| formula | case | functional | remark | segregation energy from a substitutional site in bulk Mo (negative if bound) (most stable site) [eV] |
|---|---|---|---|---|
| gallium at the Σ5 (310)[001] symmetric tilt grain boundary in bcc molybdenum | one solute atom per 0.78 nm² | RPBE | the same calculation in r2SCAN missed its lab check | -0.33 |